When Mg₃BN₃ (P6₃/mmc) is calculated with MS1, the computed band gap is 1.85 eV.
We ran GFN1-xTB (tight binding) on ordered Ge₀.₅Si₀.₅C (R3m) and found that its atomic volume is 12.2 Å³/atom.